Computed values

With r²SCAN, we obtain for the (10-10) surface of Pt2AuSn6 [P-31m] (5.8 Å film) a γ_surf of 0.87 J m-2.

With GGA-PBEsol, we obtain for Al3B2P5 [#44] an isotropic shear modulus μ (Hill approximation) of 66.48 GPa, an isotropic Young's modulus in the Voigt–Reuss–Hill (VRH) scheme of 164.8 GPa, a Voigt-Reuss-Hill Poisson ratio ν_VRH of 0.239, a theoretical Vickers hardness (Hv, empirical model) of 10.04 GPa, a speed of sound (longitudinal, polycrystalline) of 8.651 km s⁻¹ and a vt (polycrystal) of 5.065 km s⁻¹.

Calculations on a neutral Ir-site vacancy (5-fold site) in Ir2LaGeP [#129] (30-atom cell) with HSE yield an electronic DOS in a window of about ±0.4 eV centered on the Fermi energy of 0.349 states/eV per atom.

Calculations on a W atom occupying a Ta lattice site in Nb2Ta2HfC5 [#166] (1 in 8) with SevenNet-l3i5 (machine-learned potential) yield a substitution energy of 1.64 eV.

Calculations on a S atom occupying a Cl lattice site in a sheet of ZnCaAsCl (1 in 8) with HSE (remark: doubtful) yield a net spin magnetic moment per cell of 0.000 Bohr magnetons and a max. atomic spin moment ms of 0.000 Bohr magnetons.

With MACE-MPA-0+D3(BJ) (machine-learned potential), we obtain for the ordered Cd0.5Zn0.5O (010) surface [#33] (10.3 Å film) a γ_surf of 1.04 J m-2.

Calculations on neutral Sb on the Pd site (next to 3 Mg, 7 Pd and 2 Sb) in Pd4MgSb [#12] (36-atom cell) with TM yield an electronic DOS in a window of about ±0.4 eV centered on the Fermi energy of 0.385 states/eV per atom.

With GGA-PBEsol, we obtain for the Ni6Pt2Fe (100) surface [#12] (7.7 Å film) an electronic DOS in a window of about ±0.2 eV centered on the Fermi energy of 1.371 states/eV per atom, a near-EF spin polarization of -66.79 % and a max. atomic spin moment ms of 2.837 Bohr magnetons.

Calculations on the Zn2AuBaSi (100) surface [#107] (6.6 Å film) with TASK yield a work function φ of 3.05 eV.

Calculations on the ScNdGe (001) surface [#139] (7.9 Å film) with PBEsol+SOC yield a work function φ of 2.26 eV.

Calculations on In2GaAlO6 [R-3] with MS0 yield a hole conductivity effective mass (directional harmonic mean) of 1.473 m₀.

With r²SCAN, we obtain for YHfCo4 [F-43m] an electronic DOS in a window of about ±0.4 eV centered on the Fermi energy of 0.779 states/eV per atom, a near-EF spin polarization of -35.37 % and a max. atomic spin moment ms of 1.293 Bohr magnetons.

With PET-OMat-S+D3(BJ) (machine-learned potential), we obtain for Sn substituting for Hf (site 2 of 2) in Hf4ZrS10 [P-3m1] (1 in 12) a substitution energy of 4.01 eV.

Calculations on CsScCdBr6 [P312] with HISS yield a CBM effective mass of 0.99 m₀.

Calculations on a Pb atom occupying a Sc lattice site in AlB2-type scandium diboride (1 in 8) with GGA-PBEsol yield a substitution energy of 5.94 eV.

With HSE, we obtain for a neutral Cs-site vacancy in MgLiCsS2 [#12] (30-atom cell, from the pure elements) (remark: doubtful: it includes the strain energy of another functional's geometry) a defect formation enthalpy ΔHf of 3.95 eV.

With PBEsol+D3, we obtain for the Zn2BeSTe2 (10-10) surface [#186] (10.4 Å film) a conduction band minimum below the vacuum level of 3.81 eV.

Calculations on RhTeBr [#156] with LDA yield a CBM effective mass of 0.86 m₀.

Calculations on the YCaO4 (010) surface [#8] (5.6 Å film) with LDA (remark: doubtful: it includes the strain energy of another functional's geometry) yield a γ_surf of 1.25 J m-2.

With GGA-PBEsol, we obtain for the (100) surface of ScAsS [P4/nmm] (10.9 Å film) a calculated energy band gap of 0.51 eV.

With r²SCAN, we obtain for an Y atom occupying a Sr lattice site in AlSr2BaO4F [#140] (1 in 8) a substitution energy of 1.56 eV.

With vdW-DF-C09, we obtain for a neutral Ga-site vacancy (site 1 of 5) in Ga5InP4As2 [#6] (24-atom cell, from the pure elements) (remark: doubtful: it includes the strain energy of another functional's geometry) a defect formation enthalpy ΔHf of 3.46 eV.

Calculations on the Ni2Ti3 (110) surface [#123] (4.2 Å film) with HSE (remark: doubtful: it includes the strain energy of another functional's geometry) yield a γ_surf of 1.70 J m-2.

With GGA-PBEsol, we obtain for a (100) film of WAgCu (about 11 Å thick, with Ni for the outermost Ag) a ⟨dNN⟩ of 2.530 Å, a thickness d from the bottommost to the topmost atom of 9.204 Å and a substituent–host NN distance in the slab of 2.474 Å.

With r²SCAN, we obtain for a (101) surface slab of Al3PtRu2 (about 11 Å thick ({310} on the underlying cubic axes), with Ge for the outermost Al) an electronic DOS in a window of about ±0.2 eV centered on the Fermi energy of 0.520 states/eV per atom.

With SevenNet-l3i5 (machine-learned potential), we obtain for In3Au6BiSb2 [Cm] a vt (polycrystal) of 0.950 km s⁻¹ and a θD from the mean sound velocity of 111.0 K.

With GGA-PBEsol, we obtain for a neutral Co-on-Ta antisite (next to 12 Co, 2 Nb and 2 Ta) in TiTa2NbCo8 [Pmm2] (24-atom cell, from the pure elements) a defect formation enthalpy ΔHf of 0.87 eV.

Calculations on a neutral Ir-on-Sb antisite (4-fold site) in Sr2IrRh4Sb3 [P-4m2] (30-atom cell, from the pure elements) with HSE (remark: doubtful: it includes the strain energy of another functional's geometry) yield a defect formation enthalpy ΔHf of 2.81 eV.

With optB88-vdW, we obtain for GaNb4Ge [#124] (remark: doubtful: it includes the strain energy of another functional's geometry) a formation enthalpy of -0.23 eV atom⁻¹.

With MACE-MPA-0 (machine-learned potential), we obtain for In substituting for Mo in TaWMo2Se8 [Imm2] (1 in 4) (remark: doubtful: it includes the strain energy of another functional's geometry) a substitution energy of 3.59 eV.

With WC, we obtain for Pt substituting for B (site 2 of 4) in B3Si [Imma] (1 in 24) (remark: doubtful: it includes the strain energy of another functional's geometry) a substitution energy of 3.77 eV.

Calculations on the HgCaSrP2 (100) surface [#36] (8.5 Å film) with r2SCAN+D4 yield a γ_surf of 1.07 J m-2.